crystal & space group & case & theory & density of states within about 0.2 eV of the Fermi energy [states/eV per atom] \\
\hline
NbW3Mo2 & Imma & (001) surface, 9.0 Å film & HSE06 & 0.529 \\